| compound | space group | case | method | remark | E_f [eV] |
|---|---|---|---|---|---|
| delta′-Ti2N | I4_1/amd, no. 141 | O_i⁰ defect, supercell of 30 atoms, under titanium-rich conditions | DFT-LDA | doubtful: it includes the strain energy of another functional's geometry | -5.62 |